[r2SCAN meta-GGA] Ta2O3F3 (space group I213), (100) surface: work function φ = 5.16 eV